- amorphous InGaZnO4, Zn atom (bonded to 4 O; 3.51 Å from the defect) at an O vacancy (charge +2; the missing O was bonded to 1 Ga and 2 Zn; nearest metals Zn at 2.2 Å, Ga at 2.5 Å, Zn at 2.8 Å, Ga at 3.1 Å and Ga at 3.5 Å): LAK on r²SCAN geometries (remark: such values missed their lab check; a learned potential made the glass) ⁶⁷Zn NQCC (C_Q) 23.1 MHz